DFT results

When Na2I3Br6 in C2/c is calculated with r2SCAN+rVV10, the states at the Fermi level per eV per atom of its element (I 5p) is 0.79 and the states at the Fermi level per eV per atom of its element (Br 4p) is 0.21.